Computed values

An O atom (bonded to 1 In, 1 Ga and 1 Zn; 2.77 Å from the defect) at interstitial H (charge -1; as H on metal; nearest metals Zn at 1.6 Å, In at 1.8 Å, Ga at 2.5 Å, Zn at 3.0 Å and In at 3.2 Å) in InGaZnO4 (amorphous, quench rate = 270 K/ps) was studied in LAK on r2SCAN geometries (remark: such values missed their lab check; a learned potential made the glass; usually not the lowest form at this charge), where its nuclear quadrupole coupling constant C_Q of ¹⁷O equals -4.69 MHz.